Compound & Symmetry & Case & Method & Remark & Result & lab value \\
\hline
Ti$_2$MoAl & P4/mmm & V$_{Mo}$[0], 32-atom cell, chemical potentials of the pure elements & MS-B86bl & doubtful: it includes the strain energy of another functional's geometry & formation enthalpy 2.48 eV & - \\
W$_2$S$_2$SeTe & P3m1 & V$_{S}$[0] (site 2 of 4), 36-atom cell, chemical potentials of the pure elements & rVV10 & - & formation enthalpy 3.64 eV & - \\
Ca2CdAsBi & Cmc21 & - & LDA & - & mean atomic volume 26.7 Å^3/atom & - \\
ScZn$_2$Ge & P4/mmm & Si$_{Ge}$, site fraction 1/8 & PBEsol & - & substitution energy 0.10 eV & - \\
Y3Zn2Ga & - & (110) film, about 8 Å thick & r²SCAN & - & workfunction 3.70 eV & - \\
TaNi2Al & Fm-3m & (110) surface, 10.5 Å film & r²SCAN+rVV10 & - & workfunction 4.57 eV & - \\
zirconium germanate & C2/c & Pb$_{Zr}$, site fraction 1/4 & r²SCAN & - & a-axis lattice constant 6.920 angstrom; b-axis length 10.73 angstrom; unit cell dimension c 4.892 angstrom; average bond length at the dopant site (8 nearest neighbors) 2.277 angstrom; ΔV$_{atom}$/V$_{atom}$ 1.877 % & - \\
FeCoSi & - & (010)-oriented slab, ~7 Å thick & HSE06 & - & near-Fermi-level density of states (DOS, window half-width ≈ 0.2 eV) 0.209 states/eV per atom; DOS spin polarization near E$_F$ -1.13 %; maximum spin magnetic moment on a single atom 3.130 μB & - \\
IrCuAl$_2$ & Cmme & Zn$_{Al}$ (14-fold site), site fraction 1/24 & HSE06 & - & near-Fermi-level density of states (DOS, window half-width ≈ 0.4 eV) 0.039 states/eV per atom & - \\
IrGe$_4$ & P3$_1$21 & Sb$_{Ir}$, site fraction 1/6 & SevenNet-0 (machine-learned potential) & - & substitution energy 2.36 eV & - \\
Li$_2$MgSi & F$\bar{4}$3m & - & HSE06 & - & theoretical widest gap in the density of states around E$_F$ 0.477 eV; theoretical occupied-unoccupied gap 0.477 eV & - \\
Ta2CoAl3 & P63/mmc & (10-10) surface, 13.2 Å film & HSE06 & - & near-Fermi-level density of states (DOS, window half-width ≈ 0.2 eV) 0.388 states/eV per atom & - \\
scandium aluminate perovskite (100) & Pnma & 10.4 Å thin film & HSE06 & - & theoretical minimum direct band gap 4.883 eV & - \\
Ni$_2$Se$_3$ (0001) & R$\bar{3}$c & 13.0 Å thin film & PBEsol & - & theoretical energy gap 0.00 eV & - \\
Ba$_3$PbTi$_2$Nb$_2$O$_{12}$ & I4mm & - & MACE-MPA-0 (machine-learned potential) & - & Hill shear modulus 74.92 GPa; Hill-averaged Young's modulus 190.9 GPa; highest Gamma-point phonon wavenumber of the calculated cell 608.1 cm-1; mixing energy relative to Pb$_2$TiNbO$_6$ and Ba$_2$TiNbO$_6$ in the P4/mmm structure -5.818 meV atom⁻¹; polycrystalline Poisson's ratio ν (Hill average) 0.274; polycrystalline longitudinal sound velocity 6.038 km/s & - \\
Sn4PtS3Se7 & Cm & sheet, 2 layers & HISS & doubtful & effective mass of electrons 0.59 m_e & - \\
Ga$_2$AsSb & P2$_1$ & - & r²SCAN & - & near-Fermi-level density of states (DOS, window half-width ≈ 0.2 eV) 0.363 states/eV per atom & - \\
Pt$_3$Cu$_2$ (110) & P4/m & 4.3 Å thin film & MACE-MPA-0 (machine-learned potential) & - & surface energy γ 1.87 J m⁻² & - \\
europium diselenide & Immm & - & PET-OMat-S (machine-learned potential) & - & mean atomic volume 28.1 Å^3/atom & - \\
MgCdS2 & Pmmn & (010) surface, 10.6 Å film & r²SCAN & - & surface energy γ 0.44 J m⁻² & - \\
Ag$_2$SnSb & P2$_1$/m & Sn$_{Ag}$[0] (site 2 of 2), 32-atom supercell & r²SCAN & - & mean outward relaxation of the nearest neighbours around the defect 0.135 angstrom; largest displacement of a host atom 0.235 angstrom & - \\
alpha-Sr$_2$VO$_4$ (100) & - & 5.7 Å thin film & r²SCAN+rVV10 & doubtful: it includes the strain energy of another functional's geometry & surface energy γ 1.43 J m⁻² & - \\
Ti$_2$Ni & Fd$\bar{3}$m & Mo$_{Ti}$ (6-fold site), site fraction 1/16 & HSE06 & - & substitution energy 1.41 eV & - \\
Sr$_2$CeIrO$_6$ (010) & P2$_1$/c & 11.7 Å thin film & r²SCAN & - & surface energy γ 1.22 J m⁻² & - \\
Sc$_3$Ir$_2$Co & P$\bar{3}$m1 & - & PBEsol & - & a-axis lattice constant 4.467 angstrom; unit cell dimension c 10.94 angstrom & - \\
In$_3$AlSb$_4$ & P3m1 & In$_{Al}$[0], 32-atom supercell & r²SCAN & - & mean outward relaxation of the nearest neighbours around the defect 0.109 angstrom; largest displacement of a host atom 0.127 angstrom & - \\
CuAlSeS & Cc & - & MS0 & - & mean atomic volume 19.9 Å^3/atom & - \\
CrSnO$_2$ & P6$_3$/mmc & - & rev-vdW-DF2 & - & DOS spin polarization near E$_F$ 34.62 %; maximum spin magnetic moment on a single atom 2.860 μB & - \\
Ba$_2$MoO$_4$ & I4/mmm & B$_{i}$[0], 35-atom cell, chemical potentials of the pure elements & r²SCAN & - & formation enthalpy 7.21 eV & - \\
HfV$_6$Sn$_6$ (10$\bar{1}$1) & P6/mmm & 4.1 Å thin film & r²SCAN+rVV10+SOC & - & workfunction 4.55 eV & - \\
rock-salt GaN & Fm-3m & Al substituting for Ga, 3.7% Al & HISS & - & theoretical widest gap in the density of states around E$_F$ 2.789 eV; theoretical occupied-unoccupied gap 2.789 eV & undoped GaN (adamantine): band gap 3.4 eV (300 K) \\
Ca$_2$AgTeO$_6$ & P1 & F$_{O}$ (site 4 of 6), site fraction 1/18 & PBEsol & doubtful: the result may have an error that comes from the set-up or the analysis & average bond length at the dopant site (4 nearest neighbors) 2.376 angstrom & - \\